substitutional N at the O site in amorphous InGaZnO4 quenched at 270 K/ps (at the oxygen position bound to zinc at 1.89, 1.95 and 2.10 Å and to indium at 2.17 Å before defect formation) was studied in HSE06 (relaxed in HSE06) (remark: a learned potential made the glass; not checked against measurements, and a related check on crystals missed; one site in one model), where its reaction energy ΔE for V_O (charge 0) + ½N2 → filled site (charge -1) with EF at the conduction band minimum (negative if favourable) equals 0.08 eV and its reaction energy ΔE for V_O (charge +2) + ½N2 → filled site (charge -1) with EF at the conduction band minimum (negative if favourable) equals -0.63 eV.
Within r²SCAN+rVV10//rev-vdW-DF2, CH2C(NH2)NH2 adsorbed on Ni/Si-terminated NiSi(111) (remark: the same calculation in rev-vdW-DF2 missed its lab check) is found to have an adsorption energy (negative values indicate binding) of -2.58 eV and a formation energy (gas-phase references: CH4, NH3, H2) of 1.01 eV.
Within PBEsol, a (001) superlattice composed of the perovskites SrTiO3 and BaTiO3 (alternating layers 3 and 1 cation planes thick, mechanically free) (remark: not checked against measurements) is found to have a total energy relative to the perovskite end members (0.75 SrTiO3 + 0.25 BaTiO3) of 11.2 meV per formula unit.
An O atom (bonded to 1 Ga and 2 Zn at 1.79 to 2.01 Å) in amorphous ternary oxide containing gallium and zinc in a mole ratio of 1 to 2 (quenched structure 2, no defects) was studied in HSE06 on r²SCAN geometries (remark: such values missed their lab check; a learned potential made the glass), where its oxygen-17 quadrupolar coupling C_Q equals 5.07 MHz.
Within r²SCAN, an O atom (bonded to 2 In and 2 Ga; 2.78 Å from the defect) at an O vacancy holding one H (charge +1; as H on metal; the missing O was bonded to 3 In and 1 Ga; nearest metals Ga at 1.8 Å, In at 2.3 Å, In at 2.4 Å, Ga at 3.2 Å and In at 3.3 Å) in amorphous In-Ga oxide (In:Ga = 1:1) (remark: such values missed their lab check; a learned potential made the glass; the sign means little, as η is near 1) is found to have an oxygen-17 quadrupolar coupling C_Q of 2.40 MHz and an EFG tensor asymmetry of 0.96.
An O atom (in C4H11O2Si; bonded to H and Si; accepting an H bond from O, donating an H bond to O) of the adsorbed product of the step O-Si(nPr)(OMe)2* + H2O → O-Si(nPr)(OH)(OMe)* + MeOH (earlier: Si(nPr)(OMe)3 binds at O-H and loses OMe as MeOH) on amorphous SiO2 with 4.1 OH per nm² (coverage 0.69 per nm²) was studied in HSE06 ΔSCF on r²SCAN+rVV10 geometries (remark: not checked against measurements; one small patch, and a learned potential made the glass; the surface is metastable, as it has a lower form; the product may have lower forms), where its O 1s chemical shift referenced to the oxygen atom bonded to 2 H in the free H2O molecule equals -1.84 eV.
hexagonal 4H-PbHfO3 (at equilibrium lattice parameters) was studied in PBEsol (remark: not checked against measurements; the 4H hexagonal cell's phonons weren't tested), where its energy with the perovskite phase taken as zero equals 403.4 meV per formula unit.
Within r²SCAN+rVV10 with PBEsol's Born charges and ε∞, rock-salt-structured MgO with Mg-site Be substitution (4 in 16 f.u.) (one quasi-random cell, (111) film at +2% biaxial strain, space group P1, pseudocubic axes a ≤ b ≤ c, single domain at 0 K and fixed strain) (remark: this method missed its lab check; for one orientation of the dopants; r2SCAN+rVV10 misses the rise in permittivity seen in real (Be,Mg)O films) is found to have an average total (electronic + ionic) dielectric constant of 10.1, a zero-frequency dielectric constant for E ⊥ film plane of 9.63, a zero-frequency relative permittivity along a of 9.77, a static permittivity in the b direction of 10.2 and a static k value in the c direction of 10.4.
adsorbed SiH(CH3)3 on Ir(111) with preadsorbed CH3 at 7.8 per nm² (cell cross-section 1.03 nm^2) was studied in optB88-vdW//rev-vdW-DF2 (remark: the same calculation in rev-vdW-DF2 missed its lab check on clean surfaces), where its adsorption energy (negative values indicate binding) equals -0.43 eV.
Within LDA on r²SCAN+rVV10 geometries, Al-for-Ga substitution at the (10-10) 180° domain wall of wurtzite-structure GaN (IDB*-type inversion domain wall (zigzag), defect in the 0 charge state, areal defect density 1/99 Å⁻²) (remark: not checked against measurements) is found to have a defect binding energy at the domain wall, where positive values favour binding of 0.053 eV and a magnitude of the energy change of the defect from one domain to the other of 0.000 eV.
Within HSE06 ΔSCF, an O atom (bonded to 2 Si at 1.62 Å with an angle of 156°; 5.4 Å into the amorphous SiO2 from the interface) in a stack of model 2 of the SiO2/Si(111) interface (remark: atoms' shifts narrowly missed their lab check; one small model of the interface) is found to have an O 1s CLS vs. mean BE inside a-SiO2 of 0.07 eV.
gaseous BH2(NEtMe) (name: (ethylmethylamino)borane) was studied in B2GP-PLYP-D3(BJ)//ωB97X-D3(BJ) (remark: not checked against measurements), where its adiabatic ionisation energy equals 9.01 eV.
Within HSE06 on r²SCAN geometries, an O atom (bonded to 2 In and 1 Ga; 2.72 Å from the defect) at interstitial H (charge -1; as H on metal; nearest metals In at 1.9 Å, In at 2.0 Å, Ga at 2.8 Å, Ga at 3.0 Å and In at 3.3 Å) in amorphous oxide with a metal composition of In:Ga:Zn = 2:2:1 (remark: such values missed their lab check; a learned potential made the glass; usually not the lowest form at this charge) is found to have an oxygen-17 quadrupolar coupling C_Q of 6.31 MHz.
Within ωB97M-V//r²SCAN+rVV10, the reaction HfI* + F* + SiI4(g) → HfI2* + SiFI3(g) at a top Hf atom (originally bonded to 5 F and 1 O) on F-covered amorphous HfO2 (6.7 F atoms/nm²) (1.19 nm^2 surface supercell) (remark: not checked against measurements; a state may be metastable; one patch of a glass that a learned potential made; the surface is metastable, as it has a lower form) is found to have a reaction energy of the ligand's uptake of -0.17 eV.
a free-standing (001) slab of tetragonal (P42/nmc) ZrO2 with 12 cation layers (indices based on a 3.6 × 3.6 × 5.2 Å unit cell, bare surfaces) was studied in r²SCAN+rVV10 (remark: not checked against measurements), where its average surface M–O_2c bond length equals 2.03 Å, its mean Bader charge of 2-coordinate oxygen at the surface equals -1.27 e, its average surface M–O_4c bond length equals 2.25 Å and its mean Bader charge of 4-coordinate oxygen at the surface equals -1.34 e.
an isolated pair of neutral Li and Cr atoms (lowest electronic state found, spin-unrestricted) was studied in scalar-relativistic r²SCAN, where its Nα − Nβ at R = 2.2 Å equals 5.
rock-salt MgO with 1 Be for Mg in 16 formula units ((001) film at -2% biaxial strain, space group Cm, pseudocubic axes a ≤ b, single domain at 0 K and fixed strain) was studied in LDA (remark: not checked against measurements; r2SCAN+rVV10 missed a lab check of how strain shifts anatase's soft mode; r2SCAN+rVV10 misses the rise in permittivity seen in real (Be,Mg)O films), where its out-of-plane polarization change ΔP⊥ under a field of 1 MV/cm applied in the softer sense equals 0.98 μC cm⁻² and its energy-storage density W at 1 MV/cm normal to the film in the softer sense equals 0.49 J/cm³.
the gas-phase dissociative ionization e⁻ + ZrCl2(NEt2) → ZrCl(NEt2)⁺ (rearranged) + Cl + 2 e⁻ was studied in PBE0-D3(BJ)//ωB97X-D3(BJ) (remark: not checked against measurements), where its thermodynamic threshold (T = 0 K) equals 11.10 eV.
An O atom (in C3NiO3; bonded to C; O-C 1.14 Å) of the adsorbed product of the step Ni(CO)4 → Ni(CO)3* + CO* on pristine Ru(0001) (surface concentration Γ = 0.99 nm⁻²) was studied in r²SCAN ΔSCF on r²SCAN+rVV10 geometries (remark: its lab check passed, but had no case like this; the product may have lower forms), where its O 1s XPS peak position on a Fermi-referenced binding-energy scale calibrated with one measured line equals 532.34 eV.
Within rev-vdW-DF2 on r²SCAN+rVV10 geometries, the reaction Si-CH3 + H2 → Si-H + CH4 of one molecule with one Si-CH3 bond in OSG (SiCOH) with two methyl groups per three Si atoms (modeled as Si27C18O45H54) (at the bond with the most stable TS found) (remark: barely checked against measurements; the glass is a bond-switching model; probably about 0.2 eV too low, to judge by coupled cluster on molecules) is found to have an activation energy relative to the molecule's lowest-energy state next to the bond of 2.81 eV.
The band of the bend of OH bonded to two Al and Hf (the lower in wavenumber of 2 such; 2 modes per cell) at the reacting site after the step O-HfCl3* + H2O → O-HfCl2(OH)* + HCl (earlier: HfCl4 binds at O-H and loses Cl as HCl) on hydroxylated α-Al2O3(0001) slab bearing 15.3 bridging OH per square nanometer of surface (supercell cross-section 1.4 nm²) was studied in PBEsol (remark: not checked against measurements; the product may have lower forms; less sure, as it couples to atoms that were held), where its infrared intensity I⊥ (per cell, field perpendicular to the surface plane) equals 3.5 km/mol.
Within B2GP-PLYP-D3(BJ)//ωB97X-D3(BJ), the gas-phase dissociative ionization e⁻ + HMe-amd → Me-amd⁺ (rearranged) + H + 2 e⁻ (parent molecule: N,N'-dimethylacetamidine) (remark: this method's mean absolute error is over its lab check's limit) is found to have a thermodynamic threshold (T = 0 K) of 12.15 eV.
The band of the umbrella of CH3 bonded to Ge (one mode per cell) at the reacting site after the step SiH3CH3(g) → SiH3* + CH3* (at the two atoms of one dimer (bare Ge and bare Ge)) on (2×1) Si(001) with H termination everywhere else (supercell cross-section 2.4 nm²) was studied in rev-vdW-DF2 (remark: the product may have lower forms), where its harm. freq. equals 1199 cm⁻¹.
The [011]-oriented step edge on the (100) face of TiN in Fm-3m (unreconstructed monolayer-high step on vicinal (7 -1 1) with 10.4 Å wide terraces, second most favorable edge termination in PBEsol at the midpoint of the chemical potential range, 3-fold Ti as its least coordinated atom, N-deficient by 0.5 atoms per step repeat compared with bulk plus terraces) was studied in RPBE on rescaled PBEsol geometries (remark: such dipoles came out smaller than the few measured ones), where its step dipole per period along the edge (positive values lower the work function) equals -0.220 D.